At the r2SCAN level, Sr₃In₃Sn₂ (No. 63) shows an electrons per atom (filled shells, Sn 5p) of 3.2 and a band centre from the Fermi level (filled shells, Sn 5p) of -2.71 eV.
At the r2SCAN level, Sc₃Ni₈Rh (No. 160) shows an electrons per atom (filled shells, Sc 3d) of 1.9, a band centre from the Fermi level (filled shells, Sc 3d) of -2.39 eV, an electrons per atom (filled shells, Ni 3d) of 8.8, a band centre from the Fermi level (filled shells, Ni 3d) of -2.05 eV, an electrons per atom (filled shells, Rh 4d) of 8.5 and a band centre from the Fermi level (filled shells, Rh 4d) of -2.21 eV.
At the r2SCAN level, Ba₂Cu₃F₁₂ (No. 2) shows an electrons per atom (filled shells, Ba 5p) of 6.0, a band centre from the valence band top (filled shells, Ba 5p) of -10.21 eV, an electrons per atom (filled shells, Cu 3d) of 8.8, a band centre from the valence band top (filled shells, Cu 3d) of -3.73 eV, an electrons per atom (filled shells, F 2p) of 5.7 and a band centre from the valence band top (filled shells, F 2p) of -3.46 eV.
According to r²SCAN+rVV10, C24H26CuO4 (P-1) has an electrons per atom (filled shells, O 2p) of 4.7 and a band centre from the valence band top (filled shells, O 2p) of -4.62 eV.
At the r2SCAN level, PbB₅O₇F₃ (No. 36) shows an electrons per atom (filled shells, Pb 6s) of 1.9, a band centre from the valence band top (filled shells, Pb 6s) of -4.12 eV, an electrons per atom (filled shells, Pb 6p) of 0.7, a band centre from the valence band top (filled shells, Pb 6p) of -3.41 eV, an electrons per atom (filled shells, B 2p) of 1.0 and a band centre from the valence band top (filled shells, B 2p) of -5.48 eV.
At the r²SCAN+rVV10 level, W3Te2Se4 (P3m1) shows an electrons per atom (filled shells, Se 4p) of 4.3 and a band centre from the valence band top (filled shells, Se 4p) of -4.00 eV.
At the r²SCAN+rVV10 level, C₁₄H₂₁NO (No. 4) shows an electrons per atom (filled shells, N 2p) of 3.5 and a band centre from the valence band top (filled shells, N 2p) of -4.06 eV.
At the r2SCAN level, ordered Ca₄As₀.₅P₂.₅ (No. 82) shows an electrons per atom (filled shells, As 4s) of 1.8, a band centre from the Fermi level (filled shells, As 4s) of -9.43 eV, an electrons per atom (filled shells, As 4p) of 4.7, a band centre from the Fermi level (filled shells, As 4p) of -1.19 eV, an electrons per atom (filled shells, P 3p) of 4.8 and a band centre from the Fermi level (filled shells, P 3p) of -1.15 eV.
At the r²SCAN+U+rVV10 level, CsAgFe₂Br₈ (No. 147) shows an electrons per atom (filled shells, Cs 5p) of 6.0, a band centre from the valence band top (filled shells, Cs 5p) of -7.06 eV, an electrons per atom (filled shells, Ag 4d) of 9.9, a band centre from the valence band top (filled shells, Ag 4d) of -2.08 eV, an electrons per atom (filled shells, Fe 3d) of 5.9 and a band centre from the valence band top (filled shells, Fe 3d) of -5.80 eV.
At the r²SCAN+rVV10 level, K₃AuBi₂ (No. 15) shows an electrons per atom (filled shells, K 3p) of 6.0, a band centre from the valence band top (filled shells, K 3p) of -15.30 eV, an electrons per atom (filled shells, Au 5d) of 9.8, a band centre from the valence band top (filled shells, Au 5d) of -4.22 eV, an electrons per atom (filled shells, Bi 6s) of 1.8 and a band centre from the valence band top (filled shells, Bi 6s) of -10.52 eV.
According to r2SCAN, LaYPd₄Si₄ (No. 123) has an electrons per atom (filled shells, La 5d) of 2.2, a band centre from the Fermi level (filled shells, La 5d) of -2.62 eV, an electrons per atom (filled shells, La 4f) of 0.2, a band centre from the Fermi level (filled shells, La 4f) of -2.34 eV, an electrons per atom (filled shells, Y 4d) of 2.0 and a band centre from the Fermi level (filled shells, Y 4d) of -2.59 eV.
According to r2SCAN, Mg₂Pd₄SnBi (No. 166) has an electrons per atom (filled shells, Pd 4d) of 9.5, a band centre from the Fermi level (filled shells, Pd 4d) of -3.24 eV, an electrons per atom (filled shells, Sn 5s) of 1.4, a band centre from the Fermi level (filled shells, Sn 5s) of -8.33 eV, an electrons per atom (filled shells, Sn 5p) of 3.1 and a band centre from the Fermi level (filled shells, Sn 5p) of -3.77 eV.